compound  symmetry  system  functional  remark  result
RhCo5Ni2  Pmmn  neutral nickel vacancy defect, 32-atom cell  r²SCAN  -  density of states within about 0.4 eV of the Fermi level 0.734 states/eV per atom; spin polarisation near the Fermi level -64.93 %; net spin moment of the cell 46.12 μB; largest spin moment on one atom 2.062 μB
MgScPtCu  F-43m  Pd substituting for Pt, 1 in 8  GAM  -  density of states within about 0.4 eV of the Fermi level 0.626 states/eV per atom
TiCu3S4  I-42m  neutral S vacancy, 32-atom cell  LDA  -  density of states within about 0.4 eV of the Fermi level 0.577 states/eV per atom
MgCu5  R32  -  r²SCAN+rVV10  -  formation energy 0.01 eV/atom
In2SeS  P63mc  sheet, 4 layers  HISS  -  electron affinity 4.33 eV
AuAlSe2  C2/m  -  AFQMC  -  cohesive energy 3.755 eV/atom
MgLaAg  P31m  platinum-for-silver substitution (next to 3 La and 6 Mg), 1 in 9  AM05  doubtful: it includes the strain energy of another functional's geometry  substitution energy -1.49 eV
InGeBr3  R-3  -  MACE-MPA-0 (machine-learned potential)  doubtful: it relaxed to a cell whose proportions differ from the given one's by over 8%  elastic constant C11 2.55 GPa; elastic constant C12 2.40 GPa; elastic constant C13 2.21 GPa; elastic constant C33 1.15 GPa; elastic constant C44 1.34 GPa
NbCrGaC  P63mc  silicon-for-carbon substitution, 1 in 8  HSE06  -  density of states within about 0.4 eV of the Fermi level 0.360 states/eV per atom
TiCoGe  Pnma  Al substituting for Ge, 1 in 8  PBEsol  -  substitution energy 0.91 eV
Rb2TeO2F4  I4/m  (101) surface, 10.2 Å film  PBEsol  -  electron affinity 3.07 eV
MgCdZn4S2Se4  P1  -  HSE06  -  density 4.601 g/cm³; mean distance to the nearest neighbour 2.421 Å; lattice constant a 7.005 Å; lattice constant b 7.005 Å; lattice constant c 7.011 Å; mean distance from Mg to its 4 nearest neighbours 2.537 Å
Hf4Zr2CN5  C2/m  neutral hafnium vacancy defect, 36-atom cell, from the pure elements  SevenNet-0 (machine-learned potential)  -  formation energy 3.05 eV
Lu2Ge2O7  C2/m  neutral germanium vacancy defect, 33-atom cell  r²SCAN+rVV10  -  net spin moment of the cell 4 μB; largest spin moment on one atom 0.907 μB
Nb4InTe4Se4  F-43m  -  MS1  -  density of states within about 0.4 eV of the Fermi level 0.622 states/eV per atom
CsRbMgMnF6  Pmmm  -  PBEsol+U  -  magnetic moment 0.50 μB/atom